crystal	space group	method	E$_{vac}$ − E$_{VBM}$ [eV]
(101) SrB$_2$C$_2$ surface	I4/mcm	DFT (r2SCAN)	3.7
(0001) CsPt$_2$Te$_3$ surface	R$\bar{3}$m	r²SCAN+rVV10	3.4